DFT results

Task: estimate the r²SCAN+rVV10 result for AgBiO3 [R-3].
Answer: net magnetic moment μ 0.00 μB/atom

Task: estimate the DFT-r2SCAN result for BiS2Tl [#166].
Answer: net magnetic moment μ 0.00 μB/atom

Task: estimate the PBE+U result for δ-O5V2.
Answer: net magnetic moment μ 0.00 μB/atom

Q: What does DFT-r2SCAN give for KGa [Pnma]?
A: The net magnetic moment μ is 0.00 μB/atom.

Task: estimate the DFT-r2SCAN result for C2KN3 [#1].
Answer: net magnetic moment μ 0.00 μB/atom

Task: estimate the DFT-r2SCAN result for C2La2N4O [#12].
Answer: net magnetic moment μ 0.00 μB/atom

Q: What does DFT-r2SCAN give for F2O9Pb2Ti4 [#12]?
A: The net magnetic moment μ is 0.00 μB/atom.

Task: estimate the r²SCAN+rVV10 result for Cl8RuZr [#2].
Answer: net magnetic moment μ 0.00 μB/atom

Q: What does DFT-PBE give for Cl3Ti [#12]?
A: The net magnetic moment μ is 0.25 μB/atom.

Q: What does r²SCAN+rVV10 give for KFeF4 [Cmcm]?
A: The net magnetic moment μ is 0.00 μB/atom.

Q: What does r²SCANh give for CaN2SrZn [#107]?
A: The net magnetic moment μ is 0.00 μB/atom.

Q: What does DFT-r2SCAN give for Ti2CdN [P63/mmc]?
A: The net magnetic moment μ is 0.00 μB/atom.